1. Nb5Al3 (101) in I4/mcm, no. 140, t_film = 9.1 Å: DFT-r2SCAN density of states within about 0.2 eV of the Fermi level 0.885 states/eV per atom